monoclinic WMo2Te6 (Cm, monoclinic) / r²SCAN+D4 / magnetic moment per atom 0.00 Bohr magnetons per atom